DFT results

## MnI2 [No. 12]
rev-vdW-DF2 results
mean distance from the I site to its 3 nearest neighbours: 2.883 Å